{"formula": "FeEu2H6", "sg": "#225", "xc": "hybrid DFT (HSE06)", "computed least direct gap [eV]": 2.20}
{"formula": "MgHg2Cd2Se5", "sg": "I-4m2", "xc": "hybrid DFT (HSE06)", "computed least direct gap [eV]": 0.97}
{"formula": "TiPbO3", "sg": "#36", "experimental value": "TiPbO3 (P4mm): density = 7.9 g/cm³ (single crystal)", "xc": "hybrid DFT (HSE06)", "computed least direct gap [eV]": 4.68, "density [g/cm³]": 5.95, "energy above competing phases [meV/atom]": 84}
{"formula": "AlInSb2", "sg": "#33", "xc": "r²SCAN+rVV10", "computed least direct gap [eV]": 0.96}
{"formula": "GaScAs2", "sg": "#36", "xc": "DFT (r2SCAN)", "computed least direct gap [eV]": 0.16}
{"formula": "Cs2Cd2InAlTe6", "sg": "C2/c", "xc": "hybrid DFT (HSE06)", "computed least direct gap [eV]": 2.26, "density [g/cm³]": 4.81}
{"formula": "Hg2MoO4", "sg": "P2/c", "xc": "hybrid DFT (HSE06)", "computed least direct gap [eV]": 4.00, "computed band gap with spin-orbit coupling [eV]": 3.69, "density [g/cm³]": 6.15, "energy above competing phases [meV/atom]": 13}
{"formula": "Cu2NdBS4", "sg": "#152", "xc": "hybrid DFT (HSE06)", "remark": "4f levels left out", "computed least direct gap [eV]": 2.03}
{"formula": "AgAuBr2", "sg": "C2/m", "xc": "HSEsol", "computed least direct gap [eV]": 2.45, "computed band gap with spin-orbit coupling [eV]": 2.37, "density [g/cm³]": 7.02, "energy above competing phases [meV/atom]": 52}
{"formula": "Ga2BeGeP4", "sg": "#121", "xc": "hybrid DFT (HSE06)", "computed least direct gap [eV]": 2.03}
{"formula": "theta-Al2O3", "experimental value": "Al2O3 (α (sapphire), R-3c): band gap = 8.8 eV", "xc": "hybrid DFT (HSE06)", "computed least direct gap [eV]": 6.88}
{"formula": "PTeI", "sg": "R3m", "xc": "HSE06+D3", "computed least direct gap [eV]": 1.26, "computed band gap with spin-orbit coupling [eV]": 0.75, "density [g/cm³]": 5.70, "energy above competing phases [meV/atom]": 127}
{"formula": "Rh4Al2O9", "sg": "#165", "xc": "hybrid DFT (HSE06)", "computed least direct gap [eV]": 3.32, "computed band gap with spin-orbit coupling [eV]": 3.25, "density [g/cm³]": 6.88, "energy above competing phases [meV/atom]": 65}
{"formula": "ZrSn2O6", "sg": "Cmmm", "xc": "hybrid DFT (HSE06)", "computed least direct gap [eV]": 3.32}
{"formula": "GaRbSi7P2", "sg": "#14", "xc": "hybrid DFT (HSE06)", "computed least direct gap [eV]": 1.40, "density [g/cm³]": 2.89, "energy above competing phases [meV/atom]": 27}
{"formula": "Fe5RhO9", "sg": "P3c1", "xc": "DFT (r2SCAN)", "computed least direct gap [eV]": 0.92}
{"formula": "ScSe2", "sg": "#12", "xc": "hybrid DFT (HSE06)", "computed least direct gap [eV]": 1.69}
{"formula": "HgSeS", "sg": "#198", "xc": "hybrid DFT (HSE06)", "computed least direct gap [eV]": 0.53}
{"formula": "Ge2AsP", "sg": "#160", "xc": "hybrid DFT (HSE06)", "computed least direct gap [eV]": 1.82, "density [g/cm³]": 4.11, "energy above competing phases [meV/atom]": 26}
{"formula": "TiMgRb3Br9", "sg": "#156", "xc": "DFT (r2SCAN)", "computed least direct gap [eV]": 1.28}
{"formula": "Si2Te3", "sg": "#146", "experimental value": "Si2Te3 (P-31c): band gap = 2.2 eV, density = 4.39 g/cm³; Si2Te3 (hexagonal, P-31c): band gap = 1.89 eV", "xc": "hybrid DFT (HSE06)", "computed least direct gap [eV]": 2.59, "computed band gap with spin-orbit coupling [eV]": 2.40, "density [g/cm³]": 3.09, "energy above competing phases [meV/atom]": 8}
{"formula": "HgZnSi2As3P", "sg": "Pc", "xc": "r²SCANh", "computed least direct gap [eV]": 1.51, "computed band gap with spin-orbit coupling [eV]": 1.46, "density [g/cm³]": 5.47, "energy above competing phases [meV/atom]": 42}
{"formula": "SiS2F12", "sg": "#148", "xc": "hybrid DFT (HSE06)", "computed least direct gap [eV]": 7.45}
{"formula": "Zn3BaGeN4", "sg": "#8", "xc": "hybrid DFT (HSE06)", "computed least direct gap [eV]": 2.12}